hydroxylated α-cristobalite SiO2(101) (single silanols, 4.9 OH/nm²), C atom (in a molecule with no bond to the surface; bonded to H and 2 C; one of 2 alike) of intact adsorbed Ni(acac)2, 0.61 nm⁻² coverage / HSE06 ΔSCF on r2SCAN+rVV10 geometries (remark: not checked against measurements) / core-level C 1s binding-energy shift (relative to C bonded to H and 2 C in gaseous Ni(acac)2): 0.49 eV
α-Al2O3 (0001) (hydroxylated, bridging OH: 15.3 nm⁻²), C atom (in C2H5Ga; bonded to 2 H, C and Ga) of the adsorbed product of the step O-H* + O-GaEt2* → (O)2GaEt* + C2H6 (earlier: GaEt3 binds at O-H and loses Et as C2H6), 0.73 nm⁻² coverage / PBEsol ΔSCF on r2SCAN+rVV10 geometries (remark: not checked against measurements; the product may have lower forms) / C 1s chemical shift relative to C bonded to 2 H, C and Ga in gas-phase Ga(C2H5)3: -1.12 eV
hydroxylated monoclinic HfO2(001), with 7.6 bridging OH per nm², C atom (bonded to 2 O, and to O of the surface) of intact adsorbed CO2, coverage 0.95 per nm² / r2SCAN ΔSCF on r2SCAN+rVV10 geometries (remark: not checked against measurements; a bond of the surface opens) / EB(C 1s) − EB(C 1s of C bonded to 2 O in gas-phase CO2): -3.37 eV / C 1s BE shift, initial-state part (reference: C bonded to 2 O in gas-phase CO2): -0.71 eV / core-hole screening part of the C 1s CLS relative to C coordinated to 2 O in an isolated CO2 molecule: -2.66 eV